Calculated properties

formula & case & observed & method & remark & computed widest gap near the Fermi level [eV] \\
\hline
β-In$_2$S$_3$ & Sb$_\text{S}$ center (site 1 of 3), substituted fraction x = 1/24 & undoped In2S3 (β, I41/amd): band gap = 2.0 eV & PBEsol & doubtful & 0.207 \\